Simulation summary

r²SCAN run on Fe3Au (P4/mmm), (110) surface finished: E_surf = 1.70 J/m²
r2SCAN+rVV10 run on BiInTe (#11) finished: magnetization M = 0.00 μB/atom